{"formula": "Ti-In compound Ti3In5", "sg": "Cmmm, no. 65", "xc": "r²SCAN", "formation enthalpy [eV atom⁻¹]": -0.17}